Calculated properties

α-cristobalite SiO2(101) with 4.9 single silanols per nm², C atom (in C4H11NSi; bonded to 3 H and Si) of the adsorbed product of the step O-SiMe2(NMe2)* + H → O-SiMe(NMe2)(CH2)* + H2 (earlier: SiMe2(NMe2)2 binds at O-H and loses NMe2 as HNMe2), coverage 0.61 per nm² by r2SCAN ΔSCF on r2SCAN+rVV10 geometries (remark: its lab check passed, but had no case like this; the product may have lower forms) => core-level C 1s binding energy (from the vacuum level of the adsorbate-free surface, calibrated to one measured line) 289.96 eV